Computed values

[DD-RSH-CAM] sinoite (disilicon dinitride oxide), phosphorus at the silicon position (remark: this charge state isn't settled): distance from the P atom to its nearest neighbour, N (charge -5) = 1.79 Å, displacement of the P atom from the lattice site (charge -5) = 2.39 Å